DFT results

1. Y₂Ru₃Ge (R3̄m): DFT (r2SCAN) shear modulus G 42 GPa, E-modulus 115 GPa